DFT results

Within HSE06@PBE, CaF2 (Fm-3m) is found to have a computed widest gap near the Fermi level of 9.215 eV and a computed gap between filled and empty levels of 9.215 eV. In the lab, it shows a band gap of 12.0 eV (298 K).

Si substituting for Al in CuPt-ordered InAlP2 (R3m) (1 in 7) was studied in mBJ (remark: doubtful), where its net spin moment of the cell equals 0.480 μB and its largest spin moment on one atom equals 0.038 μB.

A (100)-oriented surface of ordered NaCl0.6Br0.4 (No. 12) (13.6 Å thick film) was studied in HSE06@PBE, where its ionization potential equals 7.32 eV.

Within PET-MAD-S 1.6 (machine-learned potential), ZrWN2 (No. 174) is found to have a shear modulus (Hill average) of 151.4 GPa, a Young's modulus (Hill average) of 385.4 GPa, an elastic constant C11 of 450.4 GPa, an elastic constant C12 of 201.4 GPa, an elastic constant C13 of 171.1 GPa and an elastic constant C33 of 557.7 GPa.